Formula, Space group, Functional, Result
monoclinic Zn3MgO4, "Cm, monoclinic", PBE, mean separation ⟨d⟩ between magnesium and its 4 closest neighbors 1.987 Å
Mg3ZnSSeTe2, Pm, PBEsol, mean separation ⟨d⟩ between magnesium and its 4 closest neighbors 2.642 Å; mean separation ⟨d⟩ between zinc and its 4 closest neighbors 2.544 Å
orthorhombic HgMg2CdSTe3, "Pmm2, orthorhombic", PBE, mean separation ⟨d⟩ between magnesium and its 4 closest neighbors 2.733 Å
monoclinic Mg6S2Se3Te, "Pm, monoclinic", r2SCAN, mean separation ⟨d⟩ between magnesium and its 4 closest neighbors 2.570 Å